Computed values

With revPBE, we obtain for AuIn2 in Fm-3m (remark: doubtful) a near-Fermi-level density of states (DOS, window half-width ≈ 0.4 eV) of 0.324 states/eV per atom.

With DFT (r2SCAN), we obtain for L11 CoPt a near-Fermi-level density of states (DOS, window half-width ≈ 0.4 eV) of 0.894 states/eV per atom, a spin polarisation in the vicinity of the Fermi level of -65.45 % and a largest single-site spin moment (m_max) of 2.087 μB. In the lab, CoPt (CuAuI type, P4/mmm) shows an ordered moment of 1.6 μB (for Co, atomically ordered).

With DFT (r2SCAN), we obtain for a neutral B vacancy (site 1 of 2) in ReRuB4 in P-6m2 (24-atom cell) a near-Fermi-level density of states (DOS, window half-width ≈ 0.4 eV) of 0.267 states/eV per atom.

With DFT (r2SCAN), we obtain for the neutral V_{Al} defect (next to 8 Al, 2 Hf and 2 Nb) in HfNbAl6 in C2/m (48-atom cell) a near-Fermi-level density of states (DOS, window half-width ≈ 0.4 eV) of 0.316 states/eV per atom.

Calculations on the Bi_{Os} defect in RbOs2O6 in I41/amd (1 in 8) with SCAN (remark: doubtful: the average over energy may be far from the value at the Fermi level itself, and can even change the other way) yield a near-Fermi-level density of states (DOS, window half-width ≈ 0.4 eV) of 0.564 states/eV per atom.

Calculations on GeSiCSn in R3m with WC yield a near-Fermi-level density of states (DOS, window half-width ≈ 0.4 eV) of 0.058 states/eV per atom.

With DFT-PBEsol, we obtain for HfTiSe4 in P-3m1 a near-Fermi-level density of states (DOS, window half-width ≈ 0.4 eV) of 0.272 states/eV per atom.

Calculations on Si2CGe in P3m1 with GFN1-xTB (tight binding) yield a near-Fermi-level density of states (DOS, window half-width ≈ 0.4 eV) of 0.076 states/eV per atom.

Calculations on MoW2N3 in R32 with DFT (LDA) yield a near-Fermi-level density of states (DOS, window half-width ≈ 0.4 eV) of 0.530 states/eV per atom.

With DFT-PBE, we obtain for Sb substituting for Si in Ta2SiGe in Imm2 (1 in 8) a near-Fermi-level density of states (DOS, window half-width ≈ 0.4 eV) of 0.435 states/eV per atom.

With DFT (LDA), we obtain for Rb2WCl6 in Fm-3m (remark: doubtful) a near-Fermi-level density of states (DOS, window half-width ≈ 0.4 eV) of 0.787 states/eV per atom.

With TPSS, we obtain for FeCoPtNi in Cm a near-Fermi-level density of states (DOS, window half-width ≈ 0.4 eV) of 0.872 states/eV per atom, a spin polarisation in the vicinity of the Fermi level of -50.82 % and a largest single-site spin moment (m_max) of 2.751 μB.